Within r²SCAN+rVV10, Y3SnTe2 [Immm] is found to have a resistivity times mean free path along worst axis of 28.4 ×10⁻¹⁶ Ω m².